Calculated properties

When the (0001) surface of Pt5Te7 [P3m1] (slab: large) is calculated with the study of adsorption in BEEF-vdW (on RPBE's structures), the standard deviation σ_BEEF of the binding energy of adsorbed OH is 0.15 eV, the standard deviation σ_BEEF of the binding energy of adsorbed OOH is 0.31 eV and the Bayesian error estimate σ for the difference in OH and OOH adsorption energies (BEEF-vdW) is 0.16 eV. We ran the study of adsorption in BEEF-vdW (on RPBE's structures) on a (111)-oriented Ca1 Cu6 O8 surface [#225] and found that its standard deviation σ_BEEF of the binding energy of adsorbed OH is 0.18 eV, its standard deviation σ_BEEF of the binding energy of adsorbed OOH is 0.37 eV and its Bayesian error estimate σ for the difference in OH and OOH adsorption energies (BEEF-vdW) is 0.19 eV. When the (11-20) surface of C36 TaZn2 [P63/mmc] is calculated with the study of adsorption in BEEF-vdW (on RPBE's structures), the standard deviation σ_BEEF of the binding energy of adsorbed OH is 0.23 eV, the BEEF-vdW ensemble uncertainty in the Cl adsorption energy is 0.15 eV and the BEEF-vdW ensemble spread of the difference between the Cl* and OH* binding energies is 0.11 eV. We ran the study of adsorption in BEEF-vdW (on RPBE's structures) on the (11-1) surface of PdSbO4 [P21/c] and found that its standard deviation σ_BEEF of the binding energy of adsorbed OH is 0.16 eV, its standard deviation σ_BEEF of the binding energy of adsorbed OOH is 0.33 eV and its Bayesian error estimate σ for the difference in OH and OOH adsorption energies (BEEF-vdW) is 0.19 eV. When a (0001)-oriented B6 Mg1 Ti2 surface [#191] is calculated with the study of adsorption in BEEF-vdW (on RPBE's structures), the standard deviation σ_BEEF of the binding energy of adsorbed OH is 0.28 eV, the BEEF-vdW ensemble uncertainty in the Cl adsorption energy is 0.22 eV and the BEEF-vdW ensemble spread of the difference between the Cl* and OH* binding energies is 0.11 eV. When a (010)-oriented Ag1 Au2 K1 Pt2 surface [#65] (slab: large) is calculated with the study of adsorption in BEEF-vdW (on RPBE's structures), the standard deviation σ_BEEF of the binding energy of adsorbed OH is 0.17 eV.